Computed values

| compound | space group | system | method | remark | result |
|---|---|---|---|---|---|
| GaAlNBi | Pmm2 | - | WC | - | near-Fermi-level density of states (DOS, window half-width ≈ 0.2 eV) 0.354 states/eV per atom |
| Ba2CuS3 | P-6 | at 1.5 GPa | PBEsol | doubtful: the average over energy may be far from the value at the Fermi level itself, and can even change the other way | near-Fermi-level density of states (DOS, window half-width ≈ 0.2 eV) 0.983 states/eV per atom |
| Bi2RuFeO6 | R3 | +3.6% uniaxial strain along [0001], other dimensions held | r2SCAN | - | near-Fermi-level density of states (DOS, window half-width ≈ 0.2 eV) 0.596 states/eV per atom; spin polarisation near the Fermi level 4.94 %; maximum local spin moment 3.927 μB |
| PtAu | P-6m2 | +1% uniaxial strain along [0001] | PBEsol | - | near-Fermi-level density of states (DOS, window half-width ≈ 0.2 eV) 0.503 states/eV per atom; average v_F 7.346 10⁵ m/s; ΔE vs. the undeformed cell 1.214 meV/atom; uniaxial stress (tension positive) 2.100 GPa |
| AlCuIr | F-43m | - | PBEsol | - | near-Fermi-level density of states (DOS, window half-width ≈ 0.2 eV) 0.453 states/eV per atom; average v_F 4.958 10⁵ m/s |
| Co3MnPt2 | P4/mmm | - | LAK | - | near-Fermi-level density of states (DOS, window half-width ≈ 0.2 eV) 0.700 states/eV per atom; spin polarisation near the Fermi level -46.60 %; maximum local spin moment 3.148 μB |
| CCrSiTi | R3m | -3% uniaxial strain along [0001] | LDA | - | near-Fermi-level density of states (DOS, window half-width ≈ 0.2 eV) 0.849 states/eV per atom; average v_F 2.275 10⁵ m/s |
| SiTa | Cmmm | - | PBE | - | near-Fermi-level density of states (DOS, window half-width ≈ 0.2 eV) 0.416 states/eV per atom |
| Si2TaZr | P2_1/m | - | WC | - | near-Fermi-level density of states (DOS, window half-width ≈ 0.2 eV) 0.461 states/eV per atom |
| Al3Mg | Cmmm | +3% biaxial strain in the (001) plane | PBEsol | - | near-Fermi-level density of states (DOS, window half-width ≈ 0.2 eV) 0.406 states/eV per atom; mean in-plane stress (negative in compression) 2.262 GPa |
| NiGe | P63/mmc | - | PBE | - | near-Fermi-level density of states (DOS, window half-width ≈ 0.2 eV) 0.473 states/eV per atom; average v_F 7.102 10⁵ m/s |
| GdNi2Si3 | P6/mmm | - | PBEsol | - | near-Fermi-level density of states (DOS, window half-width ≈ 0.2 eV) 0.459 states/eV per atom; spin polarisation near the Fermi level -18.54 %; maximum local spin moment 6.747 μB |
| C2N3Nb5 | R-3m | +1% biaxial strain in the (10-10) plane | PBE | doubtful | near-Fermi-level density of states (DOS, window half-width ≈ 0.2 eV) 0.410 states/eV per atom |
| Fe4RhCo3 | P4/mmm | - | optB88-vdW | - | near-Fermi-level density of states (DOS, window half-width ≈ 0.2 eV) 0.849 states/eV per atom; spin polarisation near the Fermi level -65.15 %; maximum local spin moment 2.842 μB |
| BaSe6SrTi2 | P4/mmm | - | PBE | doubtful | near-Fermi-level density of states (DOS, window half-width ≈ 0.2 eV) 0.336 states/eV per atom |
| AlAuCu2 | Fm-3m | at 7.5 GPa | PBE | - | near-Fermi-level density of states (DOS, window half-width ≈ 0.2 eV) 0.258 states/eV per atom; average v_F 12.47 10⁵ m/s |
| BaBi2 | P6/mmm | - | LDA | doubtful | near-Fermi-level density of states (DOS, window half-width ≈ 0.2 eV) 0.681 states/eV per atom; average v_F 5.457 10⁵ m/s |
| KNaS6Ta2 | P4/mmm | - | PW91 | doubtful | near-Fermi-level density of states (DOS, window half-width ≈ 0.2 eV) 0.297 states/eV per atom |
| AlAuO2 | P4/mmm | - | PBE+D3(BJ) | doubtful | near-Fermi-level density of states (DOS, window half-width ≈ 0.2 eV) 0.305 states/eV per atom |
| Ti2CoCu | P4/mmm | - | r2SCAN | doubtful | near-Fermi-level density of states (DOS, window half-width ≈ 0.2 eV) 0.663 states/eV per atom; average v_F 3.329 10⁵ m/s; maximum local spin moment 1.452 μB |
| Zr4C3N | R-3m | -2.25% biaxial strain in the (0001) plane, other dimensions held | WC | - | near-Fermi-level density of states (DOS, window half-width ≈ 0.2 eV) 0.180 states/eV per atom |
| Al2BeCSi | P3m1 | at 3 GPa | PW91 | - | near-Fermi-level density of states (DOS, window half-width ≈ 0.2 eV) 0.114 states/eV per atom |
| NiW2 | I4/mmm | - | r2SCAN | - | near-Fermi-level density of states (DOS, window half-width ≈ 0.2 eV) 1.265 states/eV per atom; average v_F 2.149 10⁵ m/s |
| Ti2SSe3 | P3m1 | on the lattice of Sn2SSe3 | LDA | doubtful | near-Fermi-level density of states (DOS, window half-width ≈ 0.2 eV) 0.264 states/eV per atom |